First-principles data

- AgNi2CoF8 (space group Cmmm): r²SCAN+U electric field gradient (EFG) V_zz at silver nuclei 21.9 ×10²¹ V/m², EFG asymmetry (Ag) 0.07, electric field gradient (EFG) V_zz at nickel nuclei -4.28 ×10²¹ V/m², EFG asymmetry (Ni) 0.03, Ni quadrupolar coupling magnitude 16.8 MHz, max. NQR freq. (Ni) 8.38 MHz
- rhombohedral MgPTe3 (space group R-3): r²SCAN+rVV10 electric field gradient (EFG) V_zz at magnesium nuclei -0.156 ×10²¹ V/m², EFG asymmetry (Mg) 0.00, Mg quadrupolar coupling magnitude 0.750 MHz, max. NQR freq. (Mg) 0.225 MHz, electric field gradient (EFG) V_zz at phosphorus nuclei 1.46 ×10²¹ V/m², EFG asymmetry (P) 0.00
- epsilon-Ti2N (space group P42/mnm): r2SCAN electric field gradient (EFG) V_zz at titanium nuclei 5.11 ×10²¹ V/m², EFG asymmetry (Ti) 0.68, Ti quadrupolar coupling magnitude 30.5 MHz, max. NQR freq. (Ti) 6.22 MHz, electric field gradient (EFG) V_zz at nitrogen nuclei 0.34 ×10²¹ V/m², EFG asymmetry (N) 0.03
- monoclinic CaLa2RuC4 (space group C2/m): r2SCAN electric field gradient (EFG) V_zz at calcium nuclei 8.06 ×10²¹ V/m², EFG asymmetry (Ca) 0.23, Ca quadrupolar coupling magnitude 7.95 MHz, max. NQR freq. (Ca) 1.70 MHz, electric field gradient (EFG) V_zz at lanthanum nuclei -12.3 ×10²¹ V/m², EFG asymmetry (La) 0.07
- Nb2V3Ni (space group R-3m): r2SCAN electric field gradient (EFG) V_zz at niobium nuclei -2.69 ×10²¹ V/m², EFG asymmetry (Nb) 0.00, Nb quadrupolar coupling magnitude 20.8 MHz, max. NQR freq. (Nb) 3.47 MHz, electric field gradient (EFG) V_zz at vanadium nuclei -2.96 ×10²¹ V/m², EFG asymmetry (V) 0.49
- AsPO4 (space group Pnma): r²SCAN+rVV10 electric field gradient (EFG) V_zz at arsenic nuclei -24.4 ×10²¹ V/m², EFG asymmetry (As) 0.02, As quadrupolar coupling magnitude 183 MHz, max. NQR freq. (As) 91.6 MHz, electric field gradient (EFG) V_zz at phosphorus nuclei -5.26 ×10²¹ V/m², EFG asymmetry (P) 0.30
- monoclinic Rh6IrZn (space group C2/m): r2SCAN electric field gradient (EFG) V_zz at zinc nuclei -0.83 ×10²¹ V/m², EFG asymmetry (Zn) 0.08, Zn quadrupolar coupling magnitude 2.43 MHz, max. NQR freq. (Zn) 0.729 MHz
- orthorhombic V2Zn2Ga (space group Cmcm): r2SCAN electric field gradient (EFG) V_zz at gallium nuclei -8.67 ×10²¹ V/m², EFG asymmetry (Ga) 0.13, Ga quadrupolar coupling magnitude 35.8 MHz, max. NQR freq. (Ga) 18.0 MHz